Computed values

DFT (PBEsol) gives Mg replacing Ca (Mg_Ca) (8-fold site) in Ca2Ir2GaSi (P4mm) (1-in-8 replacement) an electronic density of states near the Fermi level (within about 0.4 eV) of 0.381 states/eV per atom.
r²SCAN+SOC gives Cd replacing In (Cd_In) in B2 RhIn (1-in-16 replacement) an electronic density of states near the Fermi level (within about 0.4 eV) of 0.448 states/eV per atom.
DFT (PBEsol) predicts that VCr3 (Cmcm) has an electronic density of states near the Fermi level (within about 0.4 eV) of 0.619 states/eV per atom.
HSE06+D3(BJ) predicts that neutral Te on the Nb site (Te_Nb) in ZrNbTe4 (P-3m1) (24 atoms per supercell) has an electronic density of states near the Fermi level (within about 0.4 eV) of 0.378 states/eV per atom.
r2SCAN meta-GGA gives Ti3Ir (Fm-3m) an electronic density of states near the Fermi level (within about 0.4 eV) of 1.402 states/eV per atom.
r²SCAN+D3(BJ) predicts that a neutral Au vacancy defect (Vac_Au) in Mg4Au2Zn (R-3m) (28 atoms per supercell) has an electronic density of states near the Fermi level (within about 0.4 eV) of 0.307 states/eV per atom.
optB88-vdW gives Zr replacing Ti (Zr_Ti) in Nb3TiC2Ge2 (P3m1) (1-in-4 replacement) an electronic density of states near the Fermi level (within about 0.4 eV) of 0.469 states/eV per atom.
DFT (PBEsol) gives Si replacing Al (Si_Al) (next to 9 Al, 2 Mo and 3 Ru) in MoRuAl4 (Cmmm) (1-in-24 replacement) an electronic density of states near the Fermi level (within about 0.4 eV) of 0.813 states/eV per atom.
DFT (PBEsol) predicts that a neutral Rh vacancy defect (Vac_Rh) in MoRhP (Pnma) (24 atoms per supercell) has an electronic density of states near the Fermi level (within about 0.4 eV) of 0.571 states/eV per atom.
r2SCAN meta-GGA predicts that Ge replacing As (Ge_As) in ScAsTe (P4/nmm) (1-in-8 replacement) has an electronic density of states near the Fermi level (within about 0.4 eV) of 0.299 states/eV per atom.
GAM predicts that Se substituting for N (site 3 of 5) in Hf3Nb4C2N5 (P1) (1 in 10) (remark: doubtful: the cells may differ in a second way, such as a distortion that only some of them made, so their differences needn't come from the stated change) has an electronic density of states near the Fermi level (within about 0.4 eV) of 0.324 states/eV per atom.
DFT-LDA gives NbIr4Al5 (P4/mmm) an electronic density of states near the Fermi level (within about 0.4 eV) of 0.296 states/eV per atom.
DFT (PBEsol) predicts that a neutral native vanadium interstitial in Hf3Zr3VBi2 (P31m) (27 atoms per supercell) (remark: doubtful: the average over energy may be far from the value at the Fermi level itself, and can even change the other way) has an electronic density of states near the Fermi level (within about 0.4 eV) of 0.864 states/eV per atom.
HSE12s gives Sc3Rh (Pnma) an electronic density of states near the Fermi level (within about 0.4 eV) of 0.716 states/eV per atom.
GAM gives W replacing Mo (W_Mo) (next to 5 S and 1 Se) in Mo2V2S7Se (P1) (1-in-4 replacement) an electronic density of states near the Fermi level (within about 0.4 eV) of 0.560 states/eV per atom.
LAK predicts that Ga substituting for Si (5-fold site) in LaRhSi3 (I4mm) (16.7% Ga) has an electronic density of states near the Fermi level (within about 0.4 eV) of 0.299 states/eV per atom.
r2SCAN meta-GGA predicts that a neutral Ca vacancy defect (Vac_Ca) (site 2 of 2) in Ca8Sb5P (I-4) (28 atoms per supercell) has an electronic density of states near the Fermi level (within about 0.4 eV) of 0.341 states/eV per atom.
optB88-vdW gives Ga replacing Ge (Ga_Ge) in HfRh6Ge3P (P-6m2) (1-in-9 replacement) an electronic density of states near the Fermi level (within about 0.4 eV) of 0.460 states/eV per atom.
DFT (PBEsol) predicts that a neutral Xe interstitial in Y3Fe4Si4 (I-43m) (33-atom cell) has an electronic density of states near the Fermi level (within about 0.4 eV) of 0.703 states/eV per atom.
DFT (PBEsol) predicts that ZnSn2 (I4/mcm) has an electronic density of states near the Fermi level (within about 0.4 eV) of 0.419 states/eV per atom.
r²SCAN+D3(BJ) predicts that a neutral In vacancy defect (Vac_In) (13-fold site) in Zr4MoIn3 (P4/mmm) (32 atoms per supercell) has an electronic density of states near the Fermi level (within about 0.4 eV) of 0.592 states/eV per atom.
HISS gives a neutral In vacancy defect (Vac_In) in Ag6InAl (R-3) (32 atoms per supercell) an electronic density of states near the Fermi level (within about 0.4 eV) of 0.255 states/eV per atom.
r2SCAN meta-GGA gives neutral N at an interstitial site (N_i) in TiIr2In (I4/mmm) (32 atoms per supercell) an electronic density of states near the Fermi level (within about 0.4 eV) of 0.325 states/eV per atom.
rVV10 predicts that Br substituting for S (site 2 of 7) in Nb2Mo2S7Se (Pm) (1 in 14) has an electronic density of states near the Fermi level (within about 0.4 eV) of 0.481 states/eV per atom.
HSEsol predicts that ZrNb2P (Cmcm) has an electronic density of states near the Fermi level (within about 0.4 eV) of 0.354 states/eV per atom.
r²SCAN+SOC predicts that La replacing Ba (La_Ba) (next to 3 Ba, 12 Mg and 1 Sr) in Ba3SrMg8 (P3m1) (1-in-9 replacement) has an electronic density of states near the Fermi level (within about 0.4 eV) of 0.771 states/eV per atom.
DFT (PBEsol) predicts that Bi replacing Cu (Bi_Cu) in Mg4CuO5 (I4/mmm) (1-in-5 replacement) has an electronic density of states near the Fermi level (within about 0.4 eV) of 0.177 states/eV per atom, a M_tot per cell of 0.000 μ_B and a maximum local spin moment of 0.000 μ_B.
HSE06 hybrid DFT gives a neutral native P interstitial (P_i) in La6AsP2Te3 (P-1) (36 atoms per supercell) an electronic density of states near the Fermi level (within about 0.4 eV) of 0.337 states/eV per atom.
HSE06 hybrid DFT gives a neutral Mg-on-Ge antisite in Sr2Mg2SiGe (P4mm) (24-atom cell) an electronic density of states near the Fermi level (within about 0.4 eV) of 0.202 states/eV per atom.
r2SCAN meta-GGA gives Sn replacing As (Sn_As) in BaLaNi2As2 (P-3m1) (1-in-8 replacement) an electronic density of states near the Fermi level (within about 0.4 eV) of 0.677 states/eV per atom.
HSE06 hybrid DFT predicts that Hf replacing Zr (Hf_Zr) (8-fold site) in Zr5Pt3 (P6_3/mcm) (1-in-20 replacement) has an electronic density of states near the Fermi level (within about 0.4 eV) of 0.637 states/eV per atom.
HISS predicts that Si replacing Ge (Si_Ge) in CaYAuGe (F-43m) (1-in-8 replacement) has an electronic density of states near the Fermi level (within about 0.4 eV) of 0.250 states/eV per atom.